According to PBEsol, cerium monosilicide [Pnma] has a density of states N(E) averaged over approximately EF ± 0.2 eV of 3.180 states/eV per atom, a near-EF spin polarization of 45.41 % and a maximum spin magnetic moment on a single atom of 0.429 μ_B. According to PBEsol, Ba4PtSI2 [P2/m] has a density of states N(E) averaged over approximately EF ± 0.2 eV of 0.803 states/eV per atom.